Simulation summary

With r2SCAN+rVV10, we obtain for monoclinic BaBiO3 (No. 12) a magnetic moment of 0.00 μB/atom.
Calculations on Sc2Zr2Co2In5 (Pbam) with DFT (r2SCAN) yield a magnetic moment of 0.00 μB/atom.
Calculations on Cu3Ga3Se2Te4 (No. 5) with r2SCAN+rVV10 yield a magnetic moment of 0.00 μB/atom.
With r2SCAN+rVV10, we obtain for Hf3O8Sn (No. 1) a magnetic moment of 0.00 μB/atom.
Calculations on Fe19O48Si12 (No. 2) with r2SCAN+U yield a magnetic moment of 0.03 μB/atom.
Calculations on Li3SbO4 (P2/c) with r2SCAN+rVV10 yield a magnetic moment of 0.00 μB/atom.
With DFT-PBEsol, we obtain for Ba8GaIn2 (No. 12) a magnetic moment of 0.00 μB/atom.
Calculations on orthorhombic O4SiSr2 with DFT (r2SCAN) yield a magnetic moment of 0.00 μB/atom.
With DFT (r2SCAN), we obtain for NSc6Zr2 (No. 15) a magnetic moment of 0.34 μB/atom.
With r2SCANh, we obtain for Ag2MgSiTe4 (No. 82) a magnetic moment of 0.00 μB/atom.
Calculations on HoLiRh2 (No. 225) with DFT (r2SCAN) (remark: 4f moments left out) yield a magnetic moment of 0.00 μB/atom.
With r2SCAN+U, we obtain for RhSbO4 (I41md) a magnetic moment of 0.00 μB/atom.
With r2SCANh, we obtain for Lu2O7Si2 (No. 12) a magnetic moment of 0.00 μB/atom.
With r2SCAN+rVV10, we obtain for LiPSn (No. 186) a magnetic moment of 0.00 μB/atom.
Calculations on karrooite (MgO5Ti2) with hybrid DFT (HSE06) yield a magnetic moment of 0.00 μB/atom.
With hybrid DFT (HSE06), we obtain for BaBi2O4 (No. 12) a magnetic moment of 0.00 μB/atom.